DFT results

When CsAuBr2I (I4/mmm) is calculated with GAM (remark: doubtful), the average electronic part of the relative permittivity is 6.338 and the long-wavelength index of refraction (isotropic average) is 2.518.

When Cu₃NO₃Se (R3c) is calculated with DFT (PBEsol) (remark: doubtful), the average electronic part of the relative permittivity is 8.230 and the long-wavelength index of refraction (isotropic average) is 2.869.